Computed values

crystal	symmetry	case	measured	method	remark	result
rhombohedral lithium gallium ditelluride	R3m	Hg_Li defect, 14.3% Hg doping	-	GGA-PBE	-	a-axis lattice constant 4.454 Å; unit-cell parameter c 21.81 Å; average distance from the dopant site to its 4 nearest neighbors 2.882 Å; lattice volume change on a per-atom basis 1.957 %
cubic In3 N4 Sc1	Pm3̄m	neutral Hᵢ defect, relative to the pure elements, supercell of 32 atoms	-	PET-OMat-S (machine-learned potential)	-	ΔEf 0.84 eV
orthorhombic S3 Ta1 Tl1 (010)	Pnma	7.1 Å thick film	-	GGA-PBEsol	-	electron affinity χ 3.92 eV
Rb3Bi	-	(0001) film, about 12 Å thick, with K for the outermost Rb	-	LDA	-	ionization potential (IP) 2.60 eV
tetragonal Ge2 Mo1 Si2 W1	P4mm	Cr_W defect, sublattice concentration 1/4	-	optB86b-vdW	-	DOS within ~0.4 eV of EF 0.203 states/eV per atom
cubic palladium diselenide (001)	Pa3̄	9.4 Å thick film	-	GGA-PBE	-	surface energy per unit area 0.20 J/m^2
ZrTiGe2O8	Immm	neutral Ti-on-Zr antisite, 48-atom cell, from the pure elements	-	MACE-MPA-0 (machine-learned potential)	-	ΔEf 0.54 eV
hexagonal Li1 Rh1	P6̄m2	-	-	GGA-PBE	-	DOS within ~0.2 eV of EF 0.766 states/eV per atom; avg. Fermi velocity vF 4.368 10⁵ m/s
orthorhombic zirconium ruthenium phosphide (010)	Pnma	7.7 Å thick film	-	GGA-PBE	doubtful: it includes the strain energy of another functional's geometry	surface energy per unit area 2.29 J/m^2
rhombohedral Cu1 Mn1 (112̄0)	R3̄m	9.0 Å thick film	-	GGA-PBEsol	not the ground state	DOS within ~0.2 eV of EF 0.866 states/eV per atom; spin polarisation in the vicinity of the Fermi level -46.49 %; maximum site-projected spin moment 3.914 μ_B
trigonal Pt2 S6 Sn1	P3̄1m	two-dimensional crystal, 2-layer-thick film	-	PBE+D3(BJ)	-	theoretical smallest valence-to-conduction band gap at the same k-point 1.455 eV
hexagonal tungsten mononitride	P6̄m2	-	formation enthalpy = -24.5 kJ/mol (δ, WC-type, 298 K)	LDA	doubtful: it includes the strain energy of another functional's geometry	ΔHf -0.72 eV/atom
L12 AgPt₃ (111)	Pm3̄m	6.8 Å thick film	-	GGA-PBEsol	-	vacuum work function 5.54 eV
orthorhombic Ni3 Ta1	Pmmn	-	-	SevenNet-0 (machine-learned potential)	-	ΔHf -0.38 eV/atom
Cu2Sb-type manganese aluminum germanide (100)	-	9.6 Å thick film	-	GGA-PBEsol	-	vacuum work function 4.63 eV
orthorhombic Ge4 Hf3 Si2	C222	-	-	SCAN	-	theoretical band gap 0.00 eV
carbon	-	B_C defect in a sheet, sublattice concentration 1/54	-	GGA-PBE	-	a-axis lattice constant 2.474 Å; thickness t measured between outermost atomic centres 0.000 Å; average distance from the dopant site to its 3 nearest neighbors 1.490 Å; per-atom area change ΔA/A0 0.563 %
trigonal Br1 I1 Pb1	P3m1	two-dimensional crystal, 2-layer-thick film	-	LDA	-	theoretical band gap 2.30 eV
Ge2Sc2Se5	P-3m1	sheet, 2 layers	-	HSE	-	ionization potential (IP) 6.00 eV
wurtzite aluminium antimonide (101̄0)	-	15.0 Å thick film	AlSb (cubic, F-43m): electron affinity = 3.6 eV	PBE0@PBE	-	electron affinity χ 3.30 eV
monoclinic Al5 As3 Ga1 P2 Sb1	Cm	-	-	LDA	-	CBM effective mass 0.31 mₑ
Mo2CoS4	C2/m	(100) surface, 16.9 Å film	-	GGA-PBE	-	surface energy per unit area 2.28 J/m^2
monoclinic Al3 Cu1	C2/m	Ga_Al defect (next to 8 Al and 4 Cu), sublattice concentration 1/27	-	GGA-PBEsol	-	DOS within ~0.4 eV of EF 0.337 states/eV per atom
monoclinic Bi1 S3 Sb1	Cm	-	-	PET-OMAD-S+D3(BJ) (machine-learned potential)	-	V/N 22.3 Å^3/atom